First-principles data

formula, space group, theory, result, measured
Ba7Fe2KNb3O24Ti3, "R3m, #160", PBEsol+U, ion-clamped dielectric constant 6.15; wavenumber of the lowest optical phonon at the Γ point 25 cm^-1; highest optical phonon frequency for q → 0 including the nonanalytic term 797 cm^-1; mean infrared-active phonon frequency 27 cm^-1, -
barium metaniobate, "R3m, #160", r2SCAN, ion-clamped dielectric constant 5.03; wavenumber of the lowest optical phonon at the Γ point 139 cm^-1; highest optical phonon frequency for q → 0 including the nonanalytic term 902 cm^-1; mean infrared-active phonon frequency 234 cm^-1, -
orthorhombic barium metatitanate, -, r²SCANh, ion-clamped dielectric constant 4.96; wavenumber of the lowest optical phonon at the Γ point -62 cm^-1; highest optical phonon frequency for q → 0 including the nonanalytic term 736 cm^-1, "BaTiO3 (P4mm): electronic permittivity = 5.76 (approximate, square of visible refractive index 2.4)"
vanadium dioxide fluoride, "Cc, #9", r2SCAN, ion-clamped dielectric constant 4.90; wavenumber of the lowest optical phonon at the Γ point 83 cm^-1; highest optical phonon frequency for q → 0 including the nonanalytic term 1048 cm^-1; mean infrared-active phonon frequency 197 cm^-1, -